Computed values

InAlScYN4 (P2/m) | evGW0@PBEsol | calculated electronic band gap: 2.61 eV
CoCs3H6 (Fm-3m) | DFT-PBEsol | electron effective mass: 0.56 m_0
PtNi3 (R-3m), (10-10) surface, 4.5 Å film | DFT (LDA) | vacuum work function: 5.24 eV
hexagonal SnNi3, point defect Fe_Sn, 1/6 substitution | DFT (LDA) (remark: doubtful: it includes the strain energy of another functional's geometry) | energy of substitution: 1.40 eV